Si substituting for Co at the coincidence interface of B20 CoSi(001) with O-terminated α-quartz SiO2(0001), one antisite atom per 1.54 nm², matched at 8:7 surface cells, rotated by 0°, SiO2 strained by 2.9% and 1.8% by DFT (PBEsol) (remark: not checked against measurements; an idealized interface, with no sites tried inside the SiO2; the partner has distorted; the host has moments that may be an artifact; the interface was relaxed in a higher electronic state) -> minimum segregation energy over all sites, relative to a substitutional site in bulk CoSi (negative if bound) -3.99 eV
Sb replacing Si at the coincidence heterointerface of CoSi(001) in the B20 structure and the Ti-terminated (111) face of TiN, solute on the most compressed Si site, one per 1.15 nm², 6:15 cell match, 0° rotation, TiN strain 1.5% and -2.4% by r2SCAN meta-GGA (remark: not checked against measurements; an idealized interface, with no sites tried inside the TiN; the host has moments that may be an artifact; the interface was relaxed in a higher electronic state) -> solute binding energy relative to a substitutional site in bulk CoSi, negative if bound 0.13 eV